Computed values

With PET-OMat-S (machine-learned potential), we obtain for IrNiGe2 (iridium nickel germanide) [Pmc2_1] a bulk modulus B of 150 GPa.
Calculations on Nb2TiMoC4 [I-4m2] with PET-MAD-S 1.6 (machine-learned potential) yield a bulk modulus B of 266 GPa.
Calculations on YSc2GaC (yttrium scandium gallium carbide) [P4/mmm] with GGA-PBEsol yield a bulk modulus B of 99 GPa.
With r²SCAN, we obtain for Sc3RhGaAl2Ge2 [Amm2] a bulk modulus B of 113 GPa.
Calculations on La3B4 (lanthanum boride) [Immm] with GGA-PBEsol yield a bulk modulus B of 59 GPa.
Calculations on SrVAlS4 (strontium vanadium aluminum sulfide) [P4/nbm] with r²SCAN yield a bulk modulus B of 38 GPa.
Calculations on W3Al8 [C2/m] with PET-MAD-S 1.6 (machine-learned potential) yield a bulk modulus B of 150 GPa.
With GGA-PBEsol, we obtain for ordered Cd2Se0.5S0.5Po [I-4] a bulk modulus B of 45 GPa.